Computed values

SrBiO2Cl [No. 123]
functional: r2SCAN+rVV10
net magnetization: 0.00 Bohr magnetons per atom

CrMoO4F4 [No. 38]
functional: r2SCAN+rVV10
net magnetization: 0.00 Bohr magnetons per atom

Zr13Co14Sn7Te6 [No. 146]
functional: DFT-r2SCAN
net magnetization: 0.00 Bohr magnetons per atom

KBiThS4 [No. 36]
functional: r2SCAN+rVV10
net magnetization: 0.00 Bohr magnetons per atom

Sr3FeSbO7 [I4mm]
functional: r2SCAN+U
net magnetization: 0.00 Bohr magnetons per atom

Th2O3F2 [No. 65]
functional: DFT-r2SCAN
net magnetization: 0.00 Bohr magnetons per atom

Mg3Pd4Au3Sn2 [No. 164]
functional: DFT-r2SCAN
net magnetization: 0.00 Bohr magnetons per atom

LiRh(CO3)2 [No. 148]
functional: DFT-r2SCAN
net magnetization: 0.00 Bohr magnetons per atom

Ni2ZnAl [Fm-3m]
functional: DFT-PBE
net magnetization: 0.00 Bohr magnetons per atom

Ti4Mn3Cu [No. 229]
functional: DFT-r2SCAN
net magnetization: 0.20 Bohr magnetons per atom

PBr4Cl [No. 215]
functional: r2SCAN+rVV10
net magnetization: 0.00 Bohr magnetons per atom

ZnAlAsTe [No. 31]
functional: r2SCANh
net magnetization: 0.00 Bohr magnetons per atom

FeCrBr4 [P2/c]
functional: r2SCAN+U+rVV10
net magnetization: 0.00 Bohr magnetons per atom

ZrNi4Cu [No. 216]
functional: DFT-r2SCAN
net magnetization: 0.00 Bohr magnetons per atom

NaCuF6 [No. 148]
functional: DFT-r2SCAN
net magnetization: 0.00 Bohr magnetons per atom

RaPtBi [No. 187]
functional: r2SCAN+rVV10
net magnetization: 0.00 Bohr magnetons per atom